Computed values

DFT (r2SCAN) gives substitutional lead on the gallium site (site 2 of 3) in Ga2 Sc3 Zn1 (#164) (1 of 12 replaced) an energy of substitution of 0.73 eV.
optB88-vdW gives substitutional molybdenum on the tungsten site (site 1 of 4) in ordered WS0.25Te1.75 (#1) (1 of 8 replaced) an energy of substitution of -0.55 eV.
hybrid DFT (HSE06) gives the (1 0 0) ordered Mg0.5Cd0.5O surface (#59) (9.4 Å slab) an E_surf of 1.65 J/m².
DFT (r2SCAN) predicts that the neutral hydrogen interstitial in Nb2 P3 Ta1 (#8) (48-site supercell) has a computed energy gap between occupied and unoccupied states of 0.000 eV.
DFT (r2SCAN) predicts that the (11-20) WC-type ZrSe surface (10.6 Å slab) has an average DOS within approximately ±0.2 eV of the Fermi level of 0.442 states/eV per atom.
DFT (PBEsol) predicts that Au2 Co1 Fe5 N2 (#139) has an average DOS within approximately ±0.4 eV of the Fermi level of 0.948 states/eV per atom, a spin polarization near the Fermi level of -54.20 %, a highest spin moment of any atom of 2.404 Bohr magnetons, a MCA energy (positive for easy-axis anisotropy) of 0.140 meV/atom, a magnetocrystalline anisotropy energy density (positive for an easy axis) of 2.018 MJ/m³ and an element-resolved orbital moment for the most magnetic element of 0.052 Bohr magnetons.
DFT (r2SCAN) predicts that substitutional germanium on the aluminum site in chalcopyrite AgAlSe2 (1 of 10 replaced) has a M_tot per cell of 1 Bohr magnetons and a highest spin moment of any atom of 0.153 Bohr magnetons.
DFT (r2SCAN) gives substitutional nickel on the copper site in Al1 Cu2 Ti1 (#225) (1 of 16 replaced) an a of 5.971 Å, an average bond length at the dopant site (8 nearest neighbors) of 2.560 Å and a per-atom volume change ΔV/V_0 of -0.455 %.